Simulation summary

crystal  case  functional  remark  Ga 2p chemical shift in binding energy, referenced to the average of all Ga sites in the defect-free film [eV]
amorphous InGaZnO4  Ga atom (neighbours O at 1.79, 1.84, 1.87 and 1.92 Å; nearest metal Ga at 3.16 Å; 2.33 Å from the defect) at interstitial H (charge +1; as a hydroxyl; nearest metals Ga at 2.3 Å, In at 2.7 Å, In at 2.8 Å, Ga at 2.8 Å and In at 3.0 Å)  HSE06 ΔSCF on r2SCAN geometries  not checked against measurements; a learned potential made the glass; without the cell's charged background, about 0.2 eV higher per unit of positive charge  0.36